Simulation summary

Cu₂PtTi (P2₁/m) was studied in r²SCAN (remark: metallic, and in good metals electrons carry most of the heat), where its bulk modulus divided by modulus of rigidity equals 2.80, its speed of sound (longitudinal) equals 4.77 km/s, its shear-wave speed c_s equals 2.35 km/s, its v_m equals 2.63 km/s, its Debye temperature equals 329 K and its κ_min equals 0.92 W/m-K.
SnPd₃Mn₂ (C2/m) was studied in r²SCAN, where its single-crystal elastic constant C46 equals -20.9 GPa.
SnAgPdRh (F-43m) was studied in r²SCAN, where its volume per atom equals 16.3 Å³/atom.
Within r²SCAN, TmWC2 (Pnma) is found to have an imaginary part of the dielectric constant due to interband transitions at 3 eV of 14 and an imaginary part of the dielectric constant due to interband transitions at 5 eV of 8.4.
Within r2SCAN+rVV10, Cs4Ce3PuSe8 (R-3m) is found to have a μ_0M_s of 0.13 T.
Within r2SCAN+U+rVV10, NaAgFeBr5 (C2/c) is found to have an energy above the convex hull of 60 meV per atom and a volumetric mass density of 4.08 g cm⁻³.
Within r²SCAN, ZnTi₈C₄ (C2/m) is found to have a calculated E_gap of 0.00 eV.
Within r²SCAN, InIrSr₃ (Pmmn) is found to have a hyperbolic window width of 0.00 eV and a ⟨ε_2^inter⟩ (800–2500 nm) of 25.
Within r2SCAN shifted to the HSE06 gap, PuLi₃O₄ (I4/mmm) is found to have a long-wavelength refractive index of 2.03, a high-frequency relative permittivity of 4.11, a n at 589 nm of 2.09, a Δn (long-wavelength limit) of 0.196, a Δn at 589 nm of 0.210 and an Abbe value of 19.
Within r2SCAN+U, WLiP₂O₇ (P2₁) is found to have a total magnetic moment per atom of 0.27 μB/atom.
Sn₂Pd₂Ba (C2/m) was studied in r²SCAN, where its R(450 nm) equals 38 %, its R(550 nm) equals 55 %, its R(633 nm) equals 59 % and its R(650 nm) equals 58 %.
AuSb₂Se (C2/m) was studied in r²SCAN, where its reflection dip wavelength λ_dip equals 470 nm and its reflectance R(λ_dip) equals 76 %.
Within r2SCAN+rVV10 shifted to the HSE06 gap, AlLiP₂S₆ (C2/c) is found to have a long-wavelength refractive index of 2.31, a high-frequency relative permittivity of 5.34, a n at 589 nm of 2.40, a Δn (long-wavelength limit) of 0.194, a Δn at 589 nm of 0.221 and an Abbe value of 19.
Within r2SCAN+rVV10, Y₂Tl₃SbS₆ (C2/m) is found to have a calculated E_gap of 1.13 eV.
Zr₅Te₈ (C2/m) was studied in r2SCAN+rVV10, where its volume per atom equals 29.1 Å³/atom.
Within r²SCAN, Mo3B (Cmcm) is found to have a lightness (L*) of 81, a color coordinate a* of 1, a CIELAB yellow-blue coordinate b* of 2 and a CIELAB chroma C* of 2.
SnPd₄Ge (Pnma) was studied in r²SCAN, where its density of states at the Fermi level equals 0.20 per eV per atom.
Within r²SCAN, Ba2PtIn6 (P-3m1) is found to have a lightness (L*) of 83, a color coordinate a* of -2, a CIELAB yellow-blue coordinate b* of 6 and a CIELAB chroma C* of 6.
PdTmAs (Pnma) was studied in r²SCAN, where its single-crystal elastic constant C11 equals 171 GPa, its single-crystal elastic constant C12 equals 85.5 GPa, its single-crystal elastic constant C13 equals 70.3 GPa, its single-crystal elastic constant C22 equals 201 GPa, its single-crystal elastic constant C23 equals 102 GPa and its single-crystal elastic constant C33 equals 213 GPa.
Zn₆AgPt (P-6m2) was studied in r²SCAN, where its average partial charge on platinum by Bader partitioning equals -1.09 e, its average partial charge on silver by Bader partitioning equals -0.41 e and its average partial charge on zinc by Bader partitioning equals 0.25 e.
Within r²SCAN, Au₂IrLa₄ (C2/m) is found to have a shear modulus G of 14.5 GPa, an elastic modulus of 39.5 GPa, a Poisson coefficient of 0.36, a volumetric mass density of 8.86 g cm⁻³, a bulk modulus B of 45.6 GPa and a universal anisotropy of 0.72.
Li₆NBr₃ (Ibca) was studied in r²SCAN, where its energy above the convex hull equals 8 meV per atom, its energy of cohesion equals 3.06 eV per atom and its volumetric mass density equals 2.65 g cm⁻³.
Al₂WV₅ (P-4m2) was studied in r²SCAN, where its density of states at the Fermi level equals 1.10 per eV per atom.
Within r2SCAN+rVV10, RbNaAsS3 (C2/m) is found to have a volume per atom of 28.6 Å³/atom.